[r²SCAN] LiNaPdSe2 (Cmc2_1): occupation n_4d per Pd atom = 9.0, VBM-referenced center of mass of the occupied Pd 4d partial DOS = -2.59 eV, occupation n_4p per Se atom = 4.8, VBM-referenced center of mass of the occupied Se 4p partial DOS = -2.60 eV
[r2SCAN+U+rVV10] Cl6CrInSn (P312): occupation n_5s per In atom = 1.9, VBM-referenced center of mass of the occupied In 5s partial DOS = -2.13 eV, occupation n_5p per In atom = 0.8, occupation n_3d per Cr atom = 4.5, VBM-referenced center of mass of the occupied Cr 3d partial DOS = -3.25 eV, occupation n_5s per Sn atom = 2.0
[r²SCAN] Cu15Si4-type Ge4Li15: occupation n_4s per Ge atom = 1.6, barycentre of the filled part of the Ge 4s band referenced to the Fermi energy = -7.60 eV, occupation n_4p per Ge atom = 4.2, barycentre of the filled part of the Ge 4p band referenced to the Fermi energy = -1.21 eV
[r2SCAN+rVV10] AlK8Sb4 (Fd-3m): occupation n_3p per K atom = 6.0, barycentre of the filled part of the K 3p band referenced to the Fermi energy = -14.63 eV, occupation n_3p per Al atom = 2.0, occupation n_5s per Sb atom = 1.7, barycentre of the filled part of the Sb 5s band referenced to the Fermi energy = -7.90 eV, occupation n_5p per Sb atom = 4.4
[r2SCAN+rVV10] K3SnTe3 (P2_1/c): occupation n_3p per K atom = 6.0, VBM-referenced center of mass of the occupied K 3p partial DOS = -13.79 eV, occupation n_5s per Sn atom = 1.4, VBM-referenced center of mass of the occupied Sn 5s partial DOS = -7.46 eV, occupation n_5p per Sn atom = 2.4, occupation n_5s per Te atom = 1.8
[r2SCAN+rVV10] C15H19NO3S (P-1): occupation n_2p per C atom = 2.8, VBM-referenced center of mass of the occupied C 2p partial DOS = -5.29 eV, occupation n_1s per H atom = 0.7, VBM-referenced center of mass of the occupied H 1s partial DOS = -5.66 eV, occupation n_2p per O atom = 4.3, VBM-referenced center of mass of the occupied O 2p partial DOS = -4.71 eV
[r²SCAN] Pt9Sr2Y (R-3m): occupation n_4d per Y atom = 1.8, barycentre of the filled part of the Y 4d band referenced to the Fermi energy = -3.25 eV, occupation n_5d per Pt atom = 9.1, barycentre of the filled part of the Pt 5d band referenced to the Fermi energy = -3.31 eV
[r²SCAN] CScTi2Zn (P4/mmm): occupation n_3d per Sc atom = 2.0, barycentre of the filled part of the Sc 3d band referenced to the Fermi energy = -1.90 eV, occupation n_3d per Ti atom = 2.9, barycentre of the filled part of the Ti 3d band referenced to the Fermi energy = -1.74 eV, occupation n_3d per Zn atom = 9.9, barycentre of the filled part of the Zn 3d band referenced to the Fermi energy = -6.71 eV
[r²SCAN] TiNi2Ga2 (Pmmn): occupation n_4p per Ga atom = 2.4, barycentre of the filled part of the Ga 4p band referenced to the Fermi energy = -3.34 eV
[r²SCAN] Mo6S8Yb (R-3): occupation n_5d per Yb atom = 1.6, occupation n_4f per Yb atom = 13.6, barycentre of the filled part of the Yb 4f band referenced to the Fermi energy = -0.85 eV, occupation n_4d per Mo atom = 5.1, barycentre of the filled part of the Mo 4d band referenced to the Fermi energy = -2.63 eV, occupation n_3p per S atom = 4.5
[r²SCAN] Ge2Mg2NiRh (Ibam): occupation n_3d per Ni atom = 8.9, barycentre of the filled part of the Ni 3d band referenced to the Fermi energy = -2.21 eV, occupation n_4d per Rh atom = 8.5, barycentre of the filled part of the Rh 4d band referenced to the Fermi energy = -3.21 eV, occupation n_4s per Ge atom = 1.6, barycentre of the filled part of the Ge 4s band referenced to the Fermi energy = -9.22 eV
[r²SCAN] C4TeY6 (Cmcm): occupation n_4d per Y atom = 1.9, occupation n_2p per C atom = 3.4, barycentre of the filled part of the C 2p band referenced to the Fermi energy = -1.16 eV, occupation n_5s per Te atom = 1.6, barycentre of the filled part of the Te 5s band referenced to the Fermi energy = -12.29 eV, occupation n_5p per Te atom = 4.5
[r²SCAN] SrMg2ZnIn (I4mm): occupation n_3d per Zn atom = 10, barycentre of the filled part of the Zn 3d band referenced to the Fermi energy = -7.28 eV, occupation n_5s per In atom = 1.7, barycentre of the filled part of the In 5s band referenced to the Fermi energy = -5.43 eV, occupation n_5p per In atom = 3.5, barycentre of the filled part of the In 5p band referenced to the Fermi energy = -1.63 eV
[r²SCAN] IrMn3 (P6_3/mmc): occupation n_3d per Mn atom = 5.6, barycentre of the filled part of the Mn 3d band referenced to the Fermi energy = -3.22 eV, occupation n_5d per Ir atom = 8.3, barycentre of the filled part of the Ir 5d band referenced to the Fermi energy = -3.02 eV
[r²SCAN] AgAsO6W (P-31c): occupation n_4d per Ag atom = 9.9, VBM-referenced center of mass of the occupied Ag 4d partial DOS = -1.21 eV, occupation n_5d per W atom = 3.0, VBM-referenced center of mass of the occupied W 5d partial DOS = -5.65 eV, occupation n_4s per As atom = 0.7, VBM-referenced center of mass of the occupied As 4s partial DOS = -10.61 eV
[r2SCAN+U] double perovskite lanthanum cobalt manganese oxide (P2_1/c): occupation n_5d per La atom = 1.1, VBM-referenced center of mass of the occupied La 5d partial DOS = -3.35 eV, occupation n_4f per La atom = 0.2, VBM-referenced center of mass of the occupied La 4f partial DOS = -2.39 eV, occupation n_3d per Co atom = 7.1, VBM-referenced center of mass of the occupied Co 3d partial DOS = -2.81 eV
[r²SCAN] Cs3O6Rb2U (C2/m): occupation n_5f per U atom = 2.5, barycentre of the filled part of the U 5f band referenced to the Fermi energy = -1.55 eV, occupation n_2p per O atom = 4.8, barycentre of the filled part of the O 2p band referenced to the Fermi energy = -1.51 eV
[r²SCAN] Ge2HfO6 (C2/c): occupation n_5d per Hf atom = 1.7, VBM-referenced center of mass of the occupied Hf 5d partial DOS = -2.94 eV, occupation n_4s per Ge atom = 0.5, VBM-referenced center of mass of the occupied Ge 4s partial DOS = -7.09 eV, occupation n_4p per Ge atom = 0.9, VBM-referenced center of mass of the occupied Ge 4p partial DOS = -3.82 eV
[r²SCAN] Si2Ti2Y (I4/mmm): occupation n_4d per Y atom = 2.1, barycentre of the filled part of the Y 4d band referenced to the Fermi energy = -2.29 eV, occupation n_3d per Ti atom = 2.9, barycentre of the filled part of the Ti 3d band referenced to the Fermi energy = -1.44 eV, occupation n_3p per Si atom = 3.2, barycentre of the filled part of the Si 3p band referenced to the Fermi energy = -2.80 eV
[r²SCAN] Ge3Ir4La2P (P-4m2): occupation n_5d per La atom = 2.2, barycentre of the filled part of the La 5d band referenced to the Fermi energy = -3.04 eV, occupation n_4f per La atom = 0.2, barycentre of the filled part of the La 4f band referenced to the Fermi energy = -2.06 eV, occupation n_5d per Ir atom = 8.0, barycentre of the filled part of the Ir 5d band referenced to the Fermi energy = -3.10 eV
[r²SCAN] Ni9PtV2 (P4/mmm): occupation n_3d per V atom = 3.9, barycentre of the filled part of the V 3d band referenced to the Fermi energy = -2.90 eV, occupation n_3d per Ni atom = 8.8, barycentre of the filled part of the Ni 3d band referenced to the Fermi energy = -2.26 eV, occupation n_5d per Pt atom = 9.1, barycentre of the filled part of the Pt 5d band referenced to the Fermi energy = -3.63 eV
[r2SCAN+rVV10] C5H12AlN (P21/c): occupation n_2p per C atom = 3.1, VBM-referenced center of mass of the occupied C 2p partial DOS = -4.39 eV
[r²SCAN] CaO9P3Rb (P-6c2): occupation n_4p per Rb atom = 6.0, VBM-referenced center of mass of the occupied Rb 4p partial DOS = -8.11 eV, occupation n_3p per P atom = 1.1, VBM-referenced center of mass of the occupied P 3p partial DOS = -5.65 eV, occupation n_2p per O atom = 5.1, VBM-referenced center of mass of the occupied O 2p partial DOS = -2.82 eV
[r2SCAN+rVV10] C12H16Br2N4NiO4 (P21/c): occupation n_2p per C atom = 2.5, VBM-referenced center of mass of the occupied C 2p partial DOS = -5.56 eV, occupation n_2p per O atom = 4.8, VBM-referenced center of mass of the occupied O 2p partial DOS = -4.76 eV, occupation n_4p per Br atom = 5.7, VBM-referenced center of mass of the occupied Br 4p partial DOS = -1.22 eV
[r²SCAN] Fe2HfPd8 (C2/m): occupation n_5d per Hf atom = 2.7, barycentre of the filled part of the Hf 5d band referenced to the Fermi energy = -3.29 eV, occupation n_3d per Fe atom = 6.4, barycentre of the filled part of the Fe 3d band referenced to the Fermi energy = -3.86 eV, occupation n_4d per Pd atom = 9.3, barycentre of the filled part of the Pd 4d band referenced to the Fermi energy = -3.11 eV
[r2SCAN+U] Ag2CrF8Sr (P2/m): occupation n_4d per Ag atom = 9.6, barycentre of the filled part of the Ag 4d band referenced to the Fermi energy = -1.82 eV, occupation n_3d per Cr atom = 3.8, barycentre of the filled part of the Cr 3d band referenced to the Fermi energy = -2.41 eV, occupation n_2p per F atom = 5.7, barycentre of the filled part of the F 2p band referenced to the Fermi energy = -3.89 eV
[r²SCAN] Zr4FeRu3 (P4/mmm): occupation n_4d per Zr atom = 2.9, barycentre of the filled part of the Zr 4d band referenced to the Fermi energy = -2.69 eV, occupation n_3d per Fe atom = 6.9, barycentre of the filled part of the Fe 3d band referenced to the Fermi energy = -1.66 eV, occupation n_4d per Ru atom = 7.4, barycentre of the filled part of the Ru 4d band referenced to the Fermi energy = -2.71 eV
[r²SCAN] LuNiZn4 (P-6m2): occupation n_3d per Zn atom = 10, barycentre of the filled part of the Zn 3d band referenced to the Fermi energy = -7.62 eV
[r2SCAN+rVV10] C16H15NO2S (P-1): occupation n_2p per C atom = 2.8, VBM-referenced center of mass of the occupied C 2p partial DOS = -4.56 eV, occupation n_1s per H atom = 0.7, VBM-referenced center of mass of the occupied H 1s partial DOS = -4.86 eV, occupation n_2p per O atom = 4.5, VBM-referenced center of mass of the occupied O 2p partial DOS = -3.65 eV
[r²SCAN] InLaPd2 (P6_3/mmc): occupation n_5s per In atom = 1.2, barycentre of the filled part of the In 5s band referenced to the Fermi energy = -5.97 eV, occupation n_5p per In atom = 2.0, barycentre of the filled part of the In 5p band referenced to the Fermi energy = -2.59 eV
[r²SCAN] Ga9Y3Zn2 (Immm): occupation n_4p per Ga atom = 2.3, barycentre of the filled part of the Ga 4p band referenced to the Fermi energy = -3.87 eV
[r2SCAN+rVV10] Se6Ta2W (C2/m): occupation n_5d per Ta atom = 3.8, occupation n_5d per W atom = 5.0, barycentre of the filled part of the W 5d band referenced to the Fermi energy = -2.89 eV, occupation n_4p per Se atom = 4.3, barycentre of the filled part of the Se 4p band referenced to the Fermi energy = -3.42 eV